Calculated properties

## freestanding (011)-oriented ZrO2 thin film 8 cation layers thick, cut from the ferroelectric orthorhombic Pca2_1 phase, P along c, adsorption of 1 NH2⁻ on the P+ surface and 1 H⁺ on the P− surface per 38 Å²
r2SCAN+rVV10 results
remark: not checked against measurements; sensitive to the arrangement of H; the k-mesh can miss a band edge
ionisation energy (polarization's positive face): 5.83 eV
ionisation energy (polarization's negative face): 4.98 eV
electron affinity (polarization's positive face): 2.81 eV
electron affinity (polarization's negative face): 1.96 eV
calculated band gap (counting any surface states): 3.02 eV

## free-standing Hf0.5Zr0.5O2 slab (parent phase: monoclinic P21/c, orientation: (001), cation layers: 6), ordered in alternate Hf and Zr planes, both in-plane lattice constants strained by -3%, zero adsorbate coverage
one-shot HSE06 on r2SCAN+rVV10 orbitals and geometries results
remark: this method missed its lab check; the k-mesh can miss a band edge
ionisation energy (from the bulk band edge, face with the higher vacuum level): 8.79 eV
ionisation energy (from the bulk band edge, face with the lower vacuum level): 8.68 eV

## a free-standing (100) film of 6 cation layers cut from monoclinic (P21/c) HfO2, with 3 H2O taken up on each face per 27 Å² cell
HSE06 on r2SCAN+rVV10 geometries results
remark: this method missed its lab check; some molecules are loosely bound and turn easily; sensitive to the arrangement of H; the k-mesh can miss a band edge
ionisation energy (from the bulk band edge, face with the higher vacuum level): 8.53 eV
ionisation energy (from the bulk band edge, face with the lower vacuum level): 7.29 eV